Calculations on the gas-phase dissociation CFCl2Br⁻ → CFClBr⁻ + Cl with ωB97M-V//ωB97X-D3(BJ) (remark: not checked against measurements) yield a dissociation energy at 0 K of 2.23 eV.
Calculations on the reaction 1/2 Cl2(g) → Cl(surface) on Cl-adsorbed AlN(10-10) (θ = 13.0 Cl/nm², initially adsorbate-free surface) (in-plane supercell area: 0.93 nm2) with rev-vdW-DF2//r²SCAN+rVV10 (remark: not checked against measurements; a rebuilt layer, which a real surface needn't reach) yield a mean reaction energy (from zero up to this coverage) of -1.18 eV and a mean reaction energy (from 8.6 per nm² up to this coverage) of -0.49 eV.
With r²SCAN+rVV10//rev-vdW-DF2, we obtain for SiHN(CH3)2 adsorbed on Si-terminated tetragonal MoSi2(112) (remark: the same calculation in rev-vdW-DF2 missed its lab check; the surface itself rearranges) a formation energy (against CH4(g), NH3(g), SiH4(g) and H2(g)) of 0.43 eV.
Calculations on CF4 adsorbed on CH3-terminated Si(111), with one CH3 on each top Si atom (molecular adsorption, coverage 0.87 nm⁻²) with RPBE-D3//r²SCAN+rVV10 (remark: not checked against measurements) yield an adsorption energy (negative if bound) of -0.10 eV.